{"compound": "tetragonal NbAl3 intermetallic", "space_group": "#139", "system": "bismuth diffusing by the vacancy mechanism, substituting for Al, as a complex with a vacant Al site", "method": "r2SCAN meta-GGA", "magnetic moment of Bi (at the transition state) [μB]": 0, "relaxation volume (at the transition state) [Å³]": 8.6, "shortest Bi-Al distance (at the transition state) [Å]": 2.82, "shortest Bi-Nb distance (at the transition state) [Å]": 2.86}